trigonal Pb3Mn2PaO9 in P-3m1 / r2SCAN+U / N(E_F) with SOC 0.07 per eV per atom
monoclinic LiBa2NpS6 in C2/m / r2SCAN+rVV10 / N(E_F) with SOC 0.47 per eV per atom
triclinic Pd2Pt4Sb in P1 / DFT-r2SCAN / N(E_F) with SOC 0.68 per eV per atom
tetragonal Sc2FeAu in P4/mmm / DFT-r2SCAN / N(E_F) with SOC 0.88 per eV per atom
Ti6IrHg in Pm-3 / DFT-r2SCAN / N(E_F) with SOC 0.78 per eV per atom
tetragonal YMg4Pt5 in P4/mmm / DFT-r2SCAN / N(E_F) with SOC 0.27 per eV per atom / cohesive energy per atom with spin-orbit coupling (SOC) 4.56 eV/atom
monoclinic MnRh8Pt2 in C2/m / DFT-r2SCAN / N(E_F) with SOC 1.26 per eV per atom / cohesive energy per atom with spin-orbit coupling (SOC) 5.15 eV/atom
Fe3Pt12Al in P4/mmm / DFT-r2SCAN / N(E_F) with SOC 0.74 per eV per atom / cohesive energy per atom with spin-orbit coupling (SOC) 5.33 eV/atom